DFT results

an isolated pair of neutral Sc and Pt atoms (lowest electronic state found, classical scattering by the repulsive part of the potential, by centre-of-mass energy) was studied in scalar-relativistic PBE0 (remark: not checked against measurements), where its transport cross section at 100 eV equals 4.12 Å², its transport cross section at 300 eV equals 2.69 Å², its transport cross section at 1000 eV equals 1.53 Å² and its transport cross section at 3000 eV equals 0.818 Å². Within scalar-relativistic ωB97M-V, an isolated pair of neutral Ba and Lu atoms (lowest electronic state found, classical scattering by the repulsive part of the potential, by centre-of-mass energy) (remark: not checked against measurements) is found to have a transport cross section at 100 eV of 5.87 Å², a transport cross section at 300 eV of 3.71 Å², a transport cross section at 1000 eV of 2.10 Å² and a transport cross section at 3000 eV of 1.18 Å². Within scalar-relativistic MP2, the technetium–platinum neutral-atom pair in isolation (lowest electronic state found, classical scattering, repulsive part of the potential, vs. center-of-mass energy) (remark: not checked against measurements; less sure, as one determinant describes the pair poorly; far from CCSD(T), as second order isn't enough) is found to have a transport cross section at 100 eV of 4.94 Å². Within scalar-relativistic CCSD(T), an isolated pair of neutral F and Ti atoms (lowest electronic state found, classical scattering by the repulsive part of the potential, by centre-of-mass energy) (remark: not checked against measurements) is found to have a transport cross section at 100 eV of 2.17 Å², a transport cross section at 300 eV of 1.26 Å², a transport cross section at 1000 eV of 0.615 Å² and a transport cross section at 3000 eV of 0.255 Å². an isolated pair of neutral Al and Si atoms (lowest electronic state found, classical scattering by the repulsive part of the potential, by centre-of-mass energy) was studied in scalar-relativistic ωB97M-V (remark: not checked against measurements), where its transport cross section at 100 eV equals 2.66 Å², its transport cross section at 300 eV equals 1.42 Å², its transport cross section at 1000 eV equals 0.644 Å² and its transport cross section at 3000 eV equals 0.253 Å². the nitrogen–magnesium neutral-atom pair in isolation (lowest electronic state found, classical scattering, repulsive part of the potential, vs. center-of-mass energy) was studied in scalar-relativistic LDA (remark: not checked against measurements), where its transport cross section at 100 eV equals 1.71 Å², its transport cross section at 300 eV equals 0.869 Å², its transport cross section at 1000 eV equals 0.371 Å² and its transport cross section at 3000 eV equals 0.134 Å². Within scalar-relativistic PBE0, the antimony–osmium neutral-atom pair in isolation (lowest electronic state found, classical scattering, repulsive part of the potential, vs. center-of-mass energy) (remark: not checked against measurements) is found to have a transport cross section at 100 eV of 5.66 Å², a transport cross section at 300 eV of 3.71 Å², a transport cross section at 1000 eV of 2.14 Å² and a transport cross section at 3000 eV of 1.20 Å². the carbon–manganese neutral-atom pair in isolation (lowest electronic state found, classical scattering, repulsive part of the potential, vs. center-of-mass energy) was studied in scalar-relativistic CCSD(T) (remark: not checked against measurements), where its transport cross section at 100 eV equals 1.82 Å², its transport cross section at 300 eV equals 1.07 Å², its transport cross section at 1000 eV equals 0.486 Å² and its transport cross section at 3000 eV equals 0.197 Å².